{"compound": "B8O", "space_group": "C2/m", "method": "r2SCAN + SOC", "spin splitting ΔE_VB [meV]": 0.00, "α (VB spin splitting) [eV Å]": 0.00, "conduction-band spin splitting [meV]": 0.00, "spin-splitting strength α in the conduction band [eV Å]": 0.00}
{"compound": "Rb3NaBe2H8", "space_group": "P-3m1", "method": "r²SCAN", "E_hull [meV atom⁻¹]": 11, "cohesive energy [eV per atom]": 2.46, "theoretical density [g/cm3]": 2.39}
{"compound": "KBa4Np3O12", "space_group": "Im-3m", "method": "r²SCAN", "net magnetic moment μ [μ_B/atom]": 0.00}
{"compound": "Zr2Ru5GaSi2", "space_group": "P4/mbm", "method": "r²SCAN", "main component V_zz of the EFG tensor at Zr [×10²¹ V/m²]": -5.44, "Zr quadrupolar asymmetry parameter η_Q": 0.34, "unsigned quadrupole coupling constant (QCC) of Zr [MHz]": 23.1, "highest ν_NQR(Zr) [MHz]": 6.79, "main component V_zz of the EFG tensor at Ga [×10²¹ V/m²]": 3.73, "Ga quadrupolar asymmetry parameter η_Q": 0.00}
{"compound": "Al2O3", "space_group": "R-3", "method": "r2SCAN + SOC", "spin splitting ΔE_VB [meV]": 0.00, "α (VB spin splitting) [eV Å]": 0.00, "conduction-band spin splitting [meV]": 0.00, "spin-splitting strength α in the conduction band [eV Å]": 0.00}
{"compound": "Na2Tl2Se3", "space_group": "C2/m", "method": "r2SCAN + SOC", "spin splitting ΔE_VB [meV]": 0.00, "α (VB spin splitting) [eV Å]": 0.00, "conduction-band spin splitting [meV]": 0.00, "spin-splitting strength α in the conduction band [eV Å]": 0.00}
{"compound": "As2OS2", "space_group": "P-1", "method": "r2SCAN+rVV10", "effective mass of holes in a direction inclined at 19° to [1−10] [m_e]": 0.95, "effective mass of holes in a direction inclined at 6° to [110] [m_e]": 1.7, "m* of holes at 6° from the normal to (001) [m_e]": 9.1}
{"compound": "ScNbP", "space_group": "Pnma", "method": "r²SCAN", "shear modulus [GPa]": 96.0, "Young's modulus (Y) [GPa]": 237, "Poisson's ratio": 0.23, "theoretical density [g/cm3]": 5.47, "bulk modulus [GPa]": 148, "universal anisotropy index A^U": 0.14}
{"compound": "FeNi9Al2", "space_group": "P4/mmm", "method": "r²SCAN", "mean atomic volume [Å^3/atom]": 10.9}
{"compound": "Ba3Ag4Ga2", "space_group": "C2/m", "method": "r²SCAN", "calculated energy gap [eV]": 0.00}
{"compound": "RhIr6Pt", "space_group": "P4/mmm", "method": "r²SCAN", "unscreened plasma frequency [eV]": 8.40, "square root of the mean-square Fermi velocity [×10⁵ m/s]": 6.14, "interconnect figure of merit ρλ [×10⁻¹⁶ Ω m²]": 4.62, "minimum plasma frequency [eV]": 8.05, "largest principal plasma frequency [eV]": 8.58, "ρλ along the most favorable axis [×10⁻¹⁶ Ω m²]": 4.44}
{"compound": "Tl2Au2UTe4", "space_group": "C2/m", "method": "HSE", "calculated energy gap [eV]": 0.84}
{"compound": "LiCr(PO4)F", "space_group": "P-1", "method": "r2SCAN+U", "ΔE_f [eV per atom]": -2.67}
{"compound": "W2Fe3Co", "space_group": "P63/mmc", "method": "r²SCAN", "DOS at the Fermi level [per eV per atom]": 0.76}
{"compound": "Rb3Na2PbF9", "space_group": "P-3m1", "method": "HSE", "calculated energy gap [eV]": 3.43}
{"compound": "Ba5Ag2Zn5", "space_group": "C2/m", "method": "r²SCAN", "DOS at the Fermi level [per eV per atom]": 0.68}
{"compound": "LaYPdPt", "space_group": "Amm2", "method": "r²SCAN", "interband contribution to ε_2 at 0.5 eV": 55, "interband contribution to ε_2 at 0.75 eV": 42, "interband contribution to ε_2 at 1 eV": 20, "interband contribution to ε_2 at 1.25 eV": 13, "interband contribution to ε_2 at 1.5 eV": 11, "interband contribution to ε_2 at 2 eV": 15}
{"compound": "PmScNpO6", "space_group": "P-31c", "method": "r²SCAN", "NN Np–O separation [Å]": 2.06, "NN Sc–O separation [Å]": 2.11, "NN Pm–O separation [Å]": 2.40}
{"compound": "Pd12ZnBi3", "space_group": "P4/mmm", "method": "r²SCAN", "interband contribution to ε_2 at 3 eV": 13, "interband contribution to ε_2 at 5 eV": 6.7}
{"compound": "Pr6Fe13Au", "space_group": "I4/mcm", "method": "r²SCAN", "mean Bader effective charge Q_B of Pr [e]": 1.02, "mean Bader effective charge Q_B of Fe [e]": -0.32, "mean Bader effective charge Q_B of Au [e]": -2.01}
{"compound": "Ca2NiPd2", "space_group": "Immm", "method": "r²SCAN", "R at λ = 450 nm [%]": 53, "R at λ = 550 nm [%]": 51, "R at λ = 633 nm [%]": 53, "R at λ = 650 nm [%]": 53}
{"compound": "Sr2Pd2In", "space_group": "Immm", "method": "r²SCAN", "ρλ product along the least favorable axis [×10⁻¹⁶ Ω m²]": 37.7, "current spin polarization [%]": -15}
{"compound": "Li8YO6", "space_group": "R-3", "method": "r²SCAN", "net magnetization [T]": 0.082, "DOS spin polarization at E_F [%]": -99}
{"compound": "K2UO2I4", "space_group": "C2/m", "method": "r2SCAN+rVV10", "ΔE_f [eV per atom]": -1.92}
{"compound": "Cs2Sn(PO4)2", "space_group": "P-3", "method": "r²SCAN", "electron effective mass in the ab plane [m_e]": 0.60, "electron m* (∥ c) [m_e]": 0.65}
{"compound": "Ba6In5", "space_group": "Immm", "method": "r²SCAN", "DOS at the Fermi level [per eV per atom]": 0.41}
{"compound": "AgMn2PaO6", "space_group": "R3", "method": "r2SCAN+U shifted to the HSE06 gap", "calculated absorption onset relative to the band gap [eV]": 0.31, "direct optical absorption onset E_onset at 10 μm⁻¹ [eV]": 1.92, "direct absorption coefficient at 589 nm [per μm]": 29, "maximum theoretical PV efficiency for a 0.5-micrometer-thick absorber (direct absorption only) [%]": 20.0}
{"compound": "BaCuCo2F8", "space_group": "P-1", "method": "r2SCAN+U", "main component V_zz of the EFG tensor at Ba [×10²¹ V/m²]": 14.1, "Ba quadrupolar asymmetry parameter η_Q": 0.73, "unsigned quadrupole coupling constant (QCC) of Ba [MHz]": 80.5, "highest ν_NQR(Ba) [MHz]": 43.7, "main component V_zz of the EFG tensor at Cu [×10²¹ V/m²]": -22.0, "Cu quadrupolar asymmetry parameter η_Q": 0.45}
{"compound": "YSc2Ag", "space_group": "P4mm", "method": "r²SCAN", "mean Y Bader volume [Å3]": 22.9, "mean Sc Bader volume [Å3]": 20.7, "mean Ag Bader volume [Å3]": 31.0}
{"compound": "ZnBeS2", "space_group": "Cm", "method": "r²SCAN", "bulk elastic modulus [GPa]": 87}
{"compound": "BaAg2SnGe", "space_group": "I4mm", "method": "r²SCAN", "elastic stiffness C11 [GPa]": 103, "elastic stiffness C12 [GPa]": 25.7, "elastic stiffness C13 [GPa]": 44.7, "elastic stiffness C33 [GPa]": 92.0, "elastic stiffness C44 [GPa]": 32.2, "elastic stiffness C66 [GPa]": 23.8}
{"compound": "LaYCo2Si4", "space_group": "Pm", "method": "r²SCAN", "Fermi-level DOS projected onto La 5d orbitals (per eV per La atom)": 0.48, "Fermi-level DOS projected onto La 4f orbitals (per eV per La atom)": 0.080, "Fermi-level DOS projected onto Y 4d orbitals (per eV per Y atom)": 0.45, "Fermi-level DOS projected onto Co 3d orbitals (per eV per Co atom)": 0.55, "Fermi-level DOS projected onto Si 3p orbitals (per eV per Si atom)": 0.19}